## Mg2ScNbO6 (magnesium scandium niobium oxide) in Fm-3m
SCAN+rVV10 results
calculated E_g (direct): 1.710 eV

## dipotassium pentaselenide in C2/m
DFT-PBEsol results
volume: 28 A^3/atom

## HgMg2S2Te in P3m1, uniaxial [0001] strain of -0.5%
DFT-r2SCAN results
mean transverse strain ε_trans: 0.148 %

## intermetallic Hf2NbAl in Cmcm, uniaxial [001] strain of -2%
DFT-HSE06 results
calculated energy gap: 0.0 eV

## Lu2Cu2S5 in P42/m
DFT (LDA) results
mean density of states in a window of roughly ±0.4 eV centred on E_F: 0.301 states/eV per atom

## Li2US3 (lithium uranium sulfide) in C2/m
HSE12 results
net magnetization: 0.3 μB/atom

## intermetallic Nb6MnMg in Pm-3, uniaxial [111] strain of -1.6%
DFT-HSE06 results
volume: 17 A^3/atom

## CaMgPt4 in F-43m
DFT-r2SCAN results
mean density of states in a window of roughly ±0.2 eV centred on E_F: 0.749 states/eV per atom

## CV2 in P-3m1
r2SCAN+rVV10 results
mean density of states in a window of roughly ±0.2 eV centred on E_F: 0.416 states/eV per atom
average Fermi velocity: 2.401 10⁵ m/s

## La2YBiSb (lanthanum yttrium bismuth antimonide) in Pmc21
DFT-r2SCAN results
E_form: -1.1 eV per atom

## Hf3Nb4N7 (hafnium niobium nitride) in C2/m
DFT-r2SCAN results
unit cell dimension a: 10.36 Å
b-axis length: 3.140 Å
c: 9.697 Å
ρ: 10.60 g/cm^3
mean nearest-neighbour distance: 2.196 Å
cell angle beta (conventional cell): 93.59 degrees

## Lu2C (lutetium carbide) in P-3m1, lattice fixed to that of Sc2C
rMS-RPBEl results
calculated energy gap: 0.0 eV

## intermetallic Pd4Cu3Sn2 in C2/m, under biaxial strain of +1% in the (100) plane
DFT-HSE06 results
volume: 15 A^3/atom

## intermetallic NiCuAl2 in Imm2, under biaxial strain of +3% in the (001) plane
PET-OMat-S (machine-learned potential) results
E_strain: 17.41 meV/atom
mean in-plane normal stress in the tension-positive convention: 6.748 GPa

## W2N3Br3 in Pm
rVV10 results
remark: without LO-TO splitting
highest Γ-point phonon frequency: 811 cm^-1

## RhCo3Ag3Cu in P-4m2
WC results
mean density of states in a window of roughly ±0.2 eV centred on E_F: 1.097 states/eV per atom
spin polarisation near the Fermi level: -68.14 %
highest spin moment of any atom: 1.760 μ_B

## Ca2GeTe4 in P21/m
DFT-PBEsol results
remark: without LO-TO splitting
highest Γ-point phonon frequency: 234 cm^-1

## InZnI3 (indium zinc iodide) in C2/m
DFT (LDA) results
volume: 35 A^3/atom

## Ag2Co5Cu in Cmmm
DFT (LDA) results
remark: without LO-TO splitting
highest Γ-point phonon frequency: 289 cm^-1

## Ba2RuBiO6 in Fm-3m
DFT-HSE06 results
remark: not the ground state
highest spin moment of any atom: 2.201 μ_B

## Ti2FeIr2CuGa2 in P-4m2, -1.5% biaxial strain in the (001) plane
BEEF-vdW results
mean density of states in a window of roughly ±0.2 eV centred on E_F: 0.485 states/eV per atom
spin polarisation near the Fermi level: 18.45 %
highest spin moment of any atom: 1.435 μ_B

## selenium monosulfide in P1, under an applied pressure of 1.5 GPa
DFT (LDA) results
effective mass of electrons: 0.85 m0

## HfV2NiSi2 (hafnium vanadium nickel silicide) in R-3m
DFT (LDA) results
remark: doubtful: it includes the strain energy of another functional's geometry
E_form: -0.1 eV per atom

## ZrNiGe (zirconium nickel germanide) in P4/nmm
MACE-MPA-0 (machine-learned potential) results
bulk modulus B: 147 GPa

## manganous fluoride in P4/nbm
DFT (LDA) results
effective mass of electrons: 0.49 m0

## SnSi4O9 in C2, at 3 GPa
r2SCAN+rVV10 results
hole eff. mass (directional harmonic avg.): 2.583 m0

## La2Pd4Si4ON in P4/mmm
DFT-PBEsol results
E_form: -1.2 eV per atom

## intermetallic ScRhAuSn in I-4m2
PET-OMat-S (machine-learned potential) results
volume: 18 A^3/atom

## MoNi4Pd2Zn in P-4m2
DFT-HSE06 results
calculated energy gap: 0.0 eV

## CaPb3 in Pm-3m, -3% biaxial strain in the (001) plane
DFT-PBEsol results
remark: doubtful
mean density of states in a window of roughly ±0.2 eV centred on E_F: 0.436 states/eV per atom
average Fermi velocity: 5.600 10⁵ m/s

## AlMo5 in Cmmm, +0.75% biaxial strain in the (010) plane
HSEsol results
mean density of states in a window of roughly ±0.2 eV centred on E_F: 0.642 states/eV per atom
E_strain: 2.209 meV/atom
mean in-plane normal stress in the tension-positive convention: 3.017 GPa

## intermetallic Ti4PtNiAl6 in Imm2
OFR2 results
mean density of states in a window of roughly ±0.4 eV centred on E_F: 0.693 states/eV per atom